Within DFT (r2SCAN), AuSbO2 (R-3m, #166) (remark: doubtful) is found to have a formation energy of 0.00 eV per atom. Within BEEF-vdW, SrCaAgMg (Cm, #8) (remark: doubtful: it includes the strain energy of another functional's geometry) is found to have an energy relative to the Pm order of 0.300 meV/atom.